Computed values

Task: estimate the DFT-PBE result for tetragonal Pb3Hf2ZrO9 (P4/mmm) (remark: doubtful).
Answer: hole mass (harmonic mean over directions) 1.737 m_e